First-principles data

| Compound | Theory | Remark | Result |
|---|---|---|---|
| amorphous alumina with an indium metal gate | r²SCAN | a learned potential made the glass; this method failed a lab check: effective work function on HfO₂ | EWF 3.87 eV |
| amorphous silica with a PtZn metal gate | r²SCAN | a learned potential made the glass | EWF 3.98 eV; vacuum work function of the separated metal slab 4.33 eV; work per unit area to separate the interface without relaxation 0.308 J/m^2 |
| lanthanum monotelluride (100) grown on magnesium fluoride (100) | r2SCAN+rVV10 | - | minimum distance across the interface d_min 2.52 angstrom; dipole-induced potential shift at the interface -0.335 eV |
| 2D heterostructure bismuth oxyiodide/indium monoselenide | r2SCAN+rVV10 with HSE06 band edges | - | CBM of the top layer relative to the bottom layer -0.767 eV |
| Ibam Ba2ZnSb2(110) on I-42d CuAlSe2(101) | r2SCAN+rVV10 | - | work of interfacial separation 0.713 J/m^2; minimum distance across the interface d_min 2.47 angstrom; dipole-induced potential shift at the interface -1.51 eV |
| argon(110)/MgTe₂O₅(001) heterojunction | r2SCAN+rVV10 with HSE06 band edges | - | VBM of the film relative to the substrate -5.80 eV; CBM of the film relative to the substrate 1.34 eV |
| palladium diarsenide (100) grown on PtGeSe(100), coincidence cell 2 | r2SCAN+rVV10 | this method failed a lab check: work of separation | work of interfacial separation 1.98 J/m^2 |
| copper(111) grown on ScAl₃N₄(010) [wurtzite (11-20)] | r2SCAN+rVV10 | this method failed a lab check: work of separation | work of interfacial separation 1.62 J/m^2 |
| lead(100)/ML molybdenum ditelluride junction | r2SCAN+rVV10 with HSE06 band edges | this method failed a lab check: a barrier's change between two contacts, against spectra | n-SBH 0.453 eV; p-SBH 0.922 eV |
| 2D heterostructure SiH/phosphorene | HSE06 with r2SCAN's spin-orbit shift | - | theoretical E_g(bottom layer) 1.55 eV; theoretical E_g(top layer) 2.91 eV |
| VFeSb(100) contacted by aluminum(110), coincidence cell 4 | r2SCAN+rVV10 with HSE06 band edges | this method failed a lab check: a barrier's change between two metals on one substrate | n-SBH 0.577 eV; p-SBH 0.868 eV |
| Cu₂SnTe₃(010) grown on chromium dioxide (100) | r2SCAN+rVV10 | - | work of interfacial separation 0.722 J/m^2; minimum distance across the interface d_min 1.92 angstrom; ΔΦ (film relative to the substrate) -1.87 eV |
| P63mc CdBr2(0001) on Pnma BaCl2(001) | r2SCAN+rVV10 | - | work of interfacial separation 0.195 J/m^2; minimum distance across the interface d_min 3.35 angstrom; dipole-induced potential shift at the interface -0.255 eV |
| 2D heterostructure scandium oxybromide/germanium selenide | r2SCAN+rVV10 with HSE06 band edges | - | CBM of the top layer relative to the bottom layer -0.117 eV |
| rubidium iodide (100)/rubidium auride (100) heterojunction | r2SCAN+rVV10 with HSE06 band edges | - | VBM of the film relative to the substrate -2.54 eV; CBM of the film relative to the substrate 1.89 eV |
| copper indium sulfide (110)/zirconium triselenide (001) heterojunction | r2SCAN+rVV10 with HSE06 band edges | - | VBM of the film relative to the substrate -0.0698 eV; CBM of the film relative to the substrate 0.172 eV |
| F-43m ScPtSb(110) on Pm-3m SrTiO3(110) | r2SCAN+rVV10 | - | work of interfacial separation 1.51 J/m^2; minimum distance across the interface d_min 1.97 angstrom; dipole-induced potential shift at the interface 0.241 eV |
| yttrium orthovanadate (110)/scandium nitride (100) heterojunction | r2SCAN+rVV10 with HSE06 band edges | - | VBM of the film relative to the substrate -3.97 eV; CBM of the film relative to the substrate -0.438 eV |
| hafnium(0001)/ML phosphorene junction | r2SCAN+rVV10 with HSE06 band edges | the sheet didn't stay whole; this method failed a lab check: a barrier's change between two contacts, against spectra | n-SBH 0.800 eV; p-SBH 0.717 eV |
| Tb on ZnTe(001) | r2SCAN with HSE06 band edges | this method failed a lab check: a barrier's change between two contacts on one III–V crystal; this method failed a lab check: a barrier's change between two nitrides or other such compounds on Si or Ge; 4f levels left out | n-SBH 0.866 eV; p-SBH 1.09 eV |
| Ru₂Si on a Ga₂AsSb(001) substrate | r2SCAN with HSE06 band edges | this method failed a lab check: a barrier's change between two contacts on one III–V crystal; this method failed a lab check: a barrier's change between two nitrides or other such compounds on Si or Ge | n-SBH 0.0260 eV; p-SBH 0.386 eV |
| R-3m KErS2(10-14) on F-43m CdSe(110) | r2SCAN+rVV10 | - | work of interfacial separation 0.525 J/m^2; minimum distance across the interface d_min 2.59 angstrom; dipole-induced potential shift at the interface -1.17 eV |
| copper(111) grown on zirconium(IV) nitride (100) | r2SCAN+rVV10 | this method failed a lab check: work of separation | work of interfacial separation 1.80 J/m^2 |
| niobium gallium carbide (0001) grown on Sr₃P₂O₈(0001) | r2SCAN+rVV10 | - | minimum distance across the interface d_min 3.02 angstrom; dipole-induced potential shift at the interface 2.44 eV |